Computed values

Task: estimate the TASK result for a FLaO3Se(0 0 1) slab in No. 11 (20.1 Å slab) (remark: doubtful).
Answer: calculated bandgap energy 5.03 eV

Task: estimate the mBEEF result for La2PdO2 in I4/mmm.
Answer: calculated bandgap energy 0.50 eV

Q: What does r2SCANh give for SnGe5Si2 in I-4?
A: The calculated bandgap energy is 0.84 eV.

Q: What does PBE0@PBE give for ordered CdSe0.25S0.75 in No. 38?
A: The calculated bandgap energy is 2.47 eV.

Task: estimate the PBEsol result for the (10-10) surface of Mg3PdGa2Al3 in P-62m (11.9 Å film).
Answer: calculated bandgap energy 0.00 eV

Task: estimate the HSE06 result for YErNi6Si4 in P6/mmm (remark: not the ground state).
Answer: calculated bandgap energy 0.00 eV

Q: What does rev-vdW-DF2 give for TiAsSe4 in P2/m?
A: The calculated bandgap energy is 0.00 eV.

Q: What does HSE06 give for Co3FeNi8 in No. 162 (remark: doubtful: the cell isn't fully relaxed)?
A: The calculated bandgap energy is 0.00 eV.

Q: What does HSE12s give for AlRu6Ti5 in No. 71?
A: The calculated bandgap energy is 0.00 eV.

Q: What does r2SCAN+D3(BJ) give for PdPtS4 in No. 12?
A: The calculated bandgap energy is 0.00 eV.

Q: What does optB86b-vdW give for ordered W0.5Mo0.5 in No. 129?
A: The calculated bandgap energy is 0.00 eV.

Task: estimate the HSE06 result for an ordered W0.75Mo0.25(1 0 0) slab in No. 129 (6.3 Å slab).
Answer: calculated bandgap energy 0.00 eV

Q: What does GW (G0W0 from r2SCAN) give for a (100) slab of Hf2Mg3N6Ti (with a thickness of about 13 Å, orientation given in the ordered crystal's own axes)?
A: The calculated bandgap energy is 2.38 eV.

Task: estimate the HSE06 result for Cu2GeSe3TeZn in No. 8.
Answer: calculated bandgap energy 0.67 eV

Task: estimate the LDA result for BaBiClI5Li in No. 1.
Answer: calculated bandgap energy 2.31 eV

Q: What does PBEsol give for an AlAuNb(11-20) slab in No. 194 (6.6 Å slab)?
A: The calculated bandgap energy is 0.00 eV.